First-principles data

Rh3Cu (P-6m2) by PBEsol → lowest optical phonon frequency at Γ (imaginary shown as negative) 92.98 1/cm, phonon-limited basal-plane resistivity at 300 K 11.92 μΩ cm, e-ph resistivity at 300 K (I ∥ c) 16.10 μΩ cm, λe-ph 0.397, mean free path le of conduction electrons at 300 K 4.513 nm
WC-type molybdenum phosphide by PBE → lowest optical phonon frequency at Γ (imaginary shown as negative) 392.3 1/cm
NbRu2Ir (P4/mmm) by PET-MAD-S 1.6 (machine-learned potential) → lowest optical phonon frequency at Γ (imaginary shown as negative) 119.7 1/cm
lutetium (Lu) (P63/mmc), uniaxially strained by -2% along [0001] by PBE → lowest optical phonon frequency at Γ (imaginary shown as negative) 76.88 1/cm
MgZnO2 (R3m), +1.5% biaxial strain in the (0001) plane, other dimensions held by PET-MAD-S 1.6 (machine-learned potential) → lowest optical phonon frequency at Γ (imaginary shown as negative) 126.4 1/cm
Mo2TaC2N (P-3m1) by SevenNet-l3i5 (machine-learned potential) → lowest optical phonon frequency at Γ (imaginary shown as negative) -227.7 1/cm
AlB2N3 (I-4m2), (100)-plane biaxial strain: -0.5% by PBEsol → lowest optical phonon frequency at Γ (imaginary shown as negative) 330.6 1/cm, average lattice thermal conductivity at 300 K 197.4 W/m·K, κ_lat ⊥ c at 300 K 228.2 W/m·K, mean phonon thermal conductivity κph at 300 K, excluding phonon-isotope scattering 210.9 W/m·K
GaAl2NP2 (P3m1), (0001)-plane biaxial strain: -2.25% by PBEsol → lowest optical phonon frequency at Γ (imaginary shown as negative) 77.34 1/cm